DFT results

PET-OMat-S (machine-learned potential) predicts that B4 Co1 Fe3 [Pm] (uniaxial strain ∥ [001]: -2%) has a volume of 7.8 Å³/atom.